compound, theory, remark, per-path rate constant for interlayer hopping down the step at 25 °C [s⁻¹], per-path rate constant for interlayer hopping down the step at 100 °C [s⁻¹], per-path rate constant for interlayer hopping down the step at 250 °C [s⁻¹], per-path rate constant for interlayer hopping down the step at 400 °C [s⁻¹]
single Ru adatom at a triangular-microfacet step edge (B step) on the (111) face of Pt, transition-state theory on RPBE with PBEsol's prefactor, the same calculation in r2SCAN+rVV10 missed its lab check on barriers, 1100, 85000, 1.3e+07, 2e+08
isolated Rh adatom at an Sn-alloyed A-type step edge on Rh(111) (Sn in alternate edge sites), transition-state theory on r2SCAN+rVV10 with PBEsol's prefactor, this method missed its lab check on barriers; the slab's magnetism may be an artefact; the added element's arrangement is assumed, 0.0073, 6.1, 13000, 900000
isolated Ir adatom at an Zn-alloyed A-type step edge on Ir(111) (Zn in alternate edge sites), transition-state theory on r2SCAN+rVV10, "this method missed its lab check on barriers; the adatom is metastable, as it's lower once it enters or rearranges the surface; the added element's arrangement is assumed", 1e-06, 0.0053, 88, 19000
lone Ir adatom at a square-microfaceted A step on Co(0001), transition-state theory on r2SCAN+rVV10 with RPBE's prefactor, this method missed its lab check on barriers, 7.1e-12, 3.7e-07, 0.087, 83